Calculated properties

| Compound | Symmetry | Case | Method | Theoretical direct band gap [eV] |
|---|---|---|---|---|
| ordered Sn0.5Si0.5O2 | Cmmm | -1.6% biaxial strain in the (100) plane | GW (G0W0@PBE) | 4.026 |